Task: estimate the r2SCAN-L result for F3GaNb [No. 221].
Answer: volume per atom 15 Å³ per atom